DFT results

Q: What does PET-OMAD-S (machine-learned potential) give for RbSn₂AsBr₂ in P6̄m2 (+0.75% shear strain between [1-100] and [11-20])?
A: The E_strain is 0.032 meV per atom and the tangential stress is 0.050 GPa.